β-cuprous chloride, ε_biax = -0.5% in the (0001) plane by GGA-PBE => lowest optical-branch frequency at the BZ center (negative for an imaginary mode) 35.31 cm⁻¹
Al1 In1 Sb2 (space group R3m, rhombohedral), +4.5% shear, axes [1-100] and [0001] by r²SCAN => lowest optical-branch frequency at the BZ center (negative for an imaginary mode) 42.00 cm⁻¹
Fe2Pt3Ni3 (space group P4mm) by PET-OMat-S (machine-learned potential) => lowest optical-branch frequency at the BZ center (negative for an imaginary mode) 94.81 cm⁻¹
Heusler LiAg2Sn (space group Fm-3m) by GGA-PBEsol => lowest optical-branch frequency at the BZ center (negative for an imaginary mode) 88.48 cm⁻¹
Cd1 Pb1 Se1 Te1 (space group P3m1, trigonal) by MACE-MPA-0 (machine-learned potential) => lowest optical-branch frequency at the BZ center (negative for an imaginary mode) 15.67 cm⁻¹
rutile titania (space group P42/mnm, tetragonal), ε_biax = +2.4% in the (100) plane by GGA-PBEsol => lowest optical-branch frequency at the BZ center (negative for an imaginary mode) -114.7 cm⁻¹, direction-averaged optical dielectric constant 8.145, orientationally averaged refractive index in the long-wavelength limit 2.854 [experimental value: unstrained TiO2 (rutile, P42/mnm): electronic permittivity = 7.3 (square of refractive index), refractive index = 2.584 (at 618 nm)]
Al2 As1 In1 P2 (space group P3m1, trigonal) by GGA-PBE => lowest optical-branch frequency at the BZ center (negative for an imaginary mode) 54.75 cm⁻¹
Mg2SbTe2 (space group P63/mmc) by PBE+D3(BJ) => lowest optical-branch frequency at the BZ center (negative for an imaginary mode) -39.52 cm⁻¹
Mg4SSe2Te (space group Pmm2) by PET-OMAD-S+D3(BJ) (machine-learned potential) => lowest optical-branch frequency at the BZ center (negative for an imaginary mode) 40.32 cm⁻¹
cerium monoxide (space group Fm-3m, cubic), ε_biax = -1% in the (111) plane by GGA-PBEsol => lowest optical-branch frequency at the BZ center (negative for an imaginary mode) 381.8 cm⁻¹
TiHf2VO8 (space group P2) by MACE-MPA-0 (machine-learned potential) => lowest optical-branch frequency at the BZ center (negative for an imaginary mode) -105.1 cm⁻¹
In4PAs2Sb (space group Pmm2) by PET-OMAD-S (machine-learned potential) => lowest optical-branch frequency at the BZ center (negative for an imaginary mode) 39.85 cm⁻¹
Ge2 Na1 (space group P-3m1, trigonal), at the lattice parameters of SrGe2 by PET-OMAD-S (machine-learned potential) => lowest optical-branch frequency at the BZ center (negative for an imaginary mode) 109.1 cm⁻¹
Hg5 Se4 Te1 (space group I-4m2, tetragonal) by MACE-MPA-0 (machine-learned potential) => lowest optical-branch frequency at the BZ center (negative for an imaginary mode) 20.53 cm⁻¹
CdZnTe2 (space group P-4m2), -1.2% biaxial strain in the (110) plane by r²SCAN => lowest optical-branch frequency at the BZ center (negative for an imaginary mode) 43.79 cm⁻¹
Co2 Ni1 Si6 (space group I4/mmm, tetragonal), (001)-plane biaxial strain: +2.4%, cell clamped out of plane by PET-OMat-S (machine-learned potential) => lowest optical-branch frequency at the BZ center (negative for an imaginary mode) 122.4 cm⁻¹
Al1 In1 N4 Sc2 (space group R-3m, rhombohedral), -1% uniaxial strain parallel to [0001] by GGA-PBEsol => lowest optical-branch frequency at the BZ center (negative for an imaginary mode) 122.6 cm⁻¹, direction-averaged optical dielectric constant 8.494, orientationally averaged refractive index in the long-wavelength limit 2.914, extraordinary minus ordinary refractive index -0.056
Al1 B2 N4 Y1 (space group Pm, monoclinic) by GGA-PBE => lowest optical-branch frequency at the BZ center (negative for an imaginary mode) 39.57 cm⁻¹
NbSe2, sheet, -2.4% biaxial strain in its plane by r²SCAN => lowest optical-branch frequency at the BZ center (negative for an imaginary mode) 133.8 cm⁻¹
WMoO6 (space group P4mm), -0.75% biaxial strain in the (001) plane by PET-MAD-S 1.6 (machine-learned potential) => lowest optical-branch frequency at the BZ center (negative for an imaginary mode) -139.3 cm⁻¹
Ge1 S2 Se2 Sn1 (space group Pm, monoclinic) by r2SCAN+D3(BJ) => lowest optical-branch frequency at the BZ center (negative for an imaginary mode) 81.12 cm⁻¹
BaSrW2O8 (space group I-4) by GGA-PBEsol => lowest optical-branch frequency at the BZ center (negative for an imaginary mode) 60.68 cm⁻¹
Nb1 O6 Pb2 Sc1 (space group Pmm2, orthorhombic) by DFT-LDA => lowest optical-branch frequency at the BZ center (negative for an imaginary mode) -89.00 cm⁻¹
tantalum digermanide (space group I4/mmm, tetragonal), +3% uniaxial strain parallel to [100] by PET-OMat-S (machine-learned potential) => lowest optical-branch frequency at the BZ center (negative for an imaginary mode) 144.5 cm⁻¹
NiS (space group P42/mmc) by PET-OMat-S (machine-learned potential) => lowest optical-branch frequency at the BZ center (negative for an imaginary mode) 156.3 cm⁻¹
Cd2 S1 Te1 (space group P-4m2, tetragonal), ε_biax = +1.5% in the (110) plane by r²SCAN => lowest optical-branch frequency at the BZ center (negative for an imaginary mode) 42.40 cm⁻¹
Ge2 La1 Ni2 (space group I4/mmm, tetragonal), +1% uniaxial strain parallel to [001] by r²SCAN => lowest optical-branch frequency at the BZ center (negative for an imaginary mode) 32.17 cm⁻¹
Al2 Ir1 (space group I4/mmm, tetragonal) by GGA-PBEsol => lowest optical-branch frequency at the BZ center (negative for an imaginary mode) 206.6 cm⁻¹
aluminium antimonide (space group Cmcm, orthorhombic) by GGA-PBE => lowest optical-branch frequency at the BZ center (negative for an imaginary mode) 66.10 cm⁻¹
SnSi3 (space group R3m) by DFT-LDA => lowest optical-branch frequency at the BZ center (negative for an imaginary mode) 80.38 cm⁻¹
Ge3 Si1 (space group R3m, rhombohedral), ε_biax = -1.5% in the (0001) plane by GFN1-xTB (tight binding) => lowest optical-branch frequency at the BZ center (negative for an imaginary mode) 56.03 cm⁻¹
Na3Bi (space group Fm-3m) by GGA-PBEsol => lowest optical-branch frequency at the BZ center (negative for an imaginary mode) 74.76 cm⁻¹